Simulation summary

According to DFT (LDA), NaC9H7O7 in P-1, No. 2 (remark: doubtful) has an electron effective mass of 8.81 m_e.
According to AM05, LaTaN2O in P3221, No. 154 has an electron effective mass of 0.33 m_e.
At the DFT (PBEsol) level, PbCdSe2 in P63mc (-1.5% uniaxial strain along [11-20]) (remark: doubtful) shows an electron effective mass of 0.25 m_e.
According to DFT (r2SCAN), 2H delafossite copper aluminum dioxide (+2.4% uniaxial deformation along [11-20], cell otherwise fixed) has an electron effective mass of 0.71 m_e.
According to DFT (PBEsol), GaAl4N2As3 in I-4m2 has an electron effective mass of 0.15 m_e.
According to DFT (PBEsol), Sc3IrO6 in R-3, No. 148 ((0001) plane strained biaxially by +1%, remaining dimensions unchanged) (remark: doubtful) has an electron effective mass of 2.55 m_e.
At the r2SCAN+D3(BJ) level, C6H6N2O4S in Cc, No. 9 (+2.25% shear, axes [001] and [010]) (remark: doubtful) shows an electron effective mass of 5.44 m_e.
According to MS-PBEl, tungsten(IV) selenide in P-6m2, No. 187 has an electron effective mass of 0.54 m_e.
According to OFR2, Ca6HfS8 in Fm-3m has an electron effective mass of 0.58 m_e.
At the optB88-vdW level, UCdO4 in R-3m, No. 166 (remark: doubtful) shows an electron effective mass of 4.05 m_e.
According to vdW-DF-cx, C13H16Ru in P212121, No. 19 has an electron effective mass of 4.45 m_e.
At the DFT (r2SCAN) level, MgZnTe2 in Pm shows an electron effective mass of 0.17 m_e.
At the rev-vdW-DF2 level, HfRe2S3Se2Te in Cm shows an electron effective mass of 1.34 m_e.
At the DFT (LDA) level, CAuClSe in Cmcm, No. 63 ((010) in-plane biaxial strain of -1.5%) shows an electron effective mass of 0.96 m_e.
At the DFT (r2SCAN) level, ordered PbZr0.5Ti0.5N2 in P4mm, No. 99 (remark: doubtful) shows an electron effective mass of 0.39 m_e.
At the optB88-vdW level, MgCd3Zn2O6 in Cm, No. 8 shows an electron effective mass of 0.12 m_e.
According to TPSS, carbon bisulfide in P42/mnm, No. 136 (remark: doubtful) has an electron effective mass of 1.50 m_e.
At the DFT (PBEsol) level, Hg3Be2S5 in R3m (-3% uniaxial strain along [0001], other dimensions held) shows an electron effective mass of 0.08 m_e.
At the DFT (LDA) level, scandium oxyiodide in C2/m, No. 12 ((100) in-plane biaxial strain of -2%) shows an electron effective mass of 1.54 m_e.
In experiments on MoSe2 (P63/mmc), the electron mass is 0.8 m_e (monolayer). At the r2SCAN+D3(BJ) level, molybdenum(IV) selenide in P-6m2, No. 187 (at 1 GPa) shows an electron effective mass of 0.58 m_e.
At the mBEEF level, MgSnC2N4 in R-3m, No. 166 shows an electron effective mass of 0.66 m_e.
According to DFT (r2SCAN), caesium triiodide in R-3m, No. 166 has an electron effective mass of 1.15 m_e.
At the DFT (PBEsol) level, Bi3NbO7 in C2221, No. 20 ((010) plane strained biaxially by +2.4%, remaining dimensions unchanged) shows an electron effective mass of 0.57 m_e.
At the mBJ level, Ga5NPAs3 in Imm2, No. 44 shows an electron effective mass of 0.13 m_e.